DFT results

| Formula | Symmetry | Method | Density of states within about 0.4 eV of the Fermi level [states/eV per atom] |
|---|---|---|---|
| monoclinic W₂NbTaS₂O₆ | Cm | DFT (PBEsol) | 0.377 |